Within GGA-PBEsol, Ga2PAs [Pmn21] is found to have a V/N of 21.3 Å³ per atom.
Within r²SCAN, CdPtS2 [P4/mmm] is found to have a V/N of 17.9 Å³ per atom.
Within LDA, PtHfSe4 [C2/m] is found to have a V/N of 22.0 Å³ per atom.
WMoSTe3 [P3m1] (+2% uniaxial strain along [1-100]) was studied in rVV10, where its V/N equals 24.6 Å³ per atom.
Within GGA-PBE, IrCoNi2Si4 [Pm] is found to have a V/N of 12.7 Å³ per atom.
Within GFN1-xTB (tight binding), SnGe2Si5 [P3m1] (+0.8% (0001) biaxial strain) is found to have a V/N of 23.8 Å³ per atom.
GaInAsSb [I-4m2] was studied in GGA-PBEsol, where its V/N equals 28.4 Å³ per atom.
Within GGA-PBE, SnAs2Se4 [I-4m2] is found to have a V/N of 25.5 Å³ per atom.